Formula & Symmetry & System & Method & Remark & Ionization potential [eV] & experiment \\
\hline
chalcopyrite MgGeAs$_2$(1 0 1) slab & - & terminated by a half layer of As, with Mg beneath, from the bulk band edges & HSE06 & - & 4.83 & - \\
ordered WSe$_{0.5}$S$_{1.5}$(0001) slab & P-6m2 & S-terminated, with W, S and Se beneath, from the bulk band edges & r2SCAN+rVV10 & - & 5.24 & - \\
Na2AuBi & Cmcm & (100) surface, ending in Na over AuBi, from the bulk band edges & HSE06 & - & 2.57 & - \\
BiCd$_2$O$_2$(AsO$_4$) & Cmc2$_1$ & (0 1 0) face, terminated by 2 O, with OAs beneath, from the bulk band edges & r²SCAN & - & 7.16 & - \\
6H-SiC(11-20) slab & - & SiC-terminated, with SiC beneath, from the bulk band edges & HSE06 & - & 6.49 & SiC (phase not stated): ionisation energy = 6.46 eV (p-type; sum of electron affinity and band gap) \\
ScGaO$_3$(1 0 0) slab & C2/c & Ga-terminated, with O beneath, from the bulk band edges & r²SCAN & - & 7.93 & - \\
Cd(H$_2$PO$_3$)$_2$·H$_2$O(0 1 0) slab & P-1 & H-terminated, with O beneath, from the bulk band edges & HSE06 & - & 8.93 & - \\
CaFe$_2$(P$_2$O$_7$)$_2$(0 1 -1) slab & P-1 & terminated by 2 O, with O beneath, from the bulk band edges & r2SCAN+U & - & 8.30 & - \\
half-Heusler TiNiSn(1 0 0) slab & - & TiSn-terminated, with Ni beneath, from the bulk band edges & r²SCAN & - & 4.58 & - \\
ZrSnF$_6$(0 1 1) slab & P2/c & F-terminated, with F and ZrF beneath, from the bulk band edges & r2SCAN+rVV10 & - & 7.51 & - \\
scheelite SrWO$_4$(1 0 1) slab & - & Sr-terminated, with O beneath, from the bulk band edges & r²SCAN & - & 6.06 & - \\
ErZnAsO(1 0 2) slab & P4/nmm & ZnO-terminated, with As beneath, from the bulk band edges & r²SCAN & 4f levels left out & 4.27 & - \\
double perovskite LiSm$_2$OsO$_6$(0 0 1) slab & - & terminated by a half layer of Sm$_2$O$_2$, with 2 O, LiOs, 2 O, Sm$_2$O$_2$ and 2 O beneath, from the bulk band edges & HSE06 & 4f levels left out & 3.79 & - \\
mawbyite (PbFe$_2$(AsO$_4$)$_2$(OH)$_2$) & - & (2 0 -1) face, O-terminated, with O, As, H and O beneath, from the bulk band edges & r2SCAN+U & - & 8.53 & - \\
MgMo$_2$O$_5$(0 0 1) slab & Cmcm & O-terminated, with Mo beneath, from the bulk band edges & HSE06 & - & 5.57 & - \\
Sr$_7$CaPt$_2$O$_{12}$(10-11) slab & R32 & O-terminated, with 2 Sr beneath, from the bulk band edges & HSE06 & - & 3.71 & - \\
Y$_3$ScO$_6$(1 0 0) slab & Cmc2$_1$ & Y-terminated, with 2 O beneath, from the bulk band edges & r²SCAN & - & 3.94 & - \\
La$_7$GdO$_{12}$(1 0 1) slab & I2$_1$2$_1$2$_1$ & LaO$_2$-terminated, with La$_3$O$_3$ beneath, from the bulk band edges & HSE06 & - & 5.11 & - \\
BaPbSi2O6 & Cmcm & (130) surface, ending in 2 O (out of Si2O2) over O, 2 Si (out of Si2O2) and Pb, from the bulk band edges & r²SCAN & - & 6.42 & - \\
Ag$_2$In$_2$SeS$_3$(1 1 0) slab & C2 & Ag-terminated, with S beneath, from the bulk band edges & r2SCAN+rVV10 & - & 5.64 & - \\
BaO & P63/mmc & (0001) surface, ending in BaO over BaO, from the bulk band edges & r2SCAN+rVV10 & - & 3.09 & BaO (Fm-3m): ionisation energy = 5 eV (photoemission threshold) \\
BaUTiO6 & P21/c & (100) surface, ending in Ba over O, from the bulk band edges & r²SCAN & - & 3.97 & - \\
AgInTeS(1 0 1) slab & I2$_1$2$_1$2$_1$ & Te-terminated, with In beneath, from the bulk band edges & r2SCAN+rVV10 & - & 5.51 & - \\
BaZnO$_2$(10-10) slab & P3$_1$21 & ZnO-terminated, with ZnO beneath, from the bulk band edges & HSE06 & - & 6.06 & - \\